Calculated properties

Compound & Case & Theory & Remark & Quadrupole coupling C_Q of ¹⁷O [MHz] \\
\hline
a-InGaZnO4 & O atom (bonded to 1 In, 1 Ga and 1 Zn at 1.82 to 2.10 Å) (the higher in coupling of 2 such), melt-quench model no. 5, without defects & HSE06 on r2SCAN geometries & such values missed their lab check; a learned potential made the glass & 5.98 \\